ZrGe2SiSe8 (space group C2/m) by DFT-LDA → mean Se-site bond distance (CN = 3) 2.562 Å
ZrSn2PtSe8 (space group C2/m) by r2SCAN meta-GGA → mean Se-site bond distance (CN = 3) 2.674 Å
W3NbSe8 (space group Pm) by r2SCAN+D3(BJ) → mean Se-site bond distance (CN = 3) 2.579 Å
PdHfSe4 (space group P2/m) by r2SCAN+rVV10 → mean Se-site bond distance (CN = 3) 2.606 Å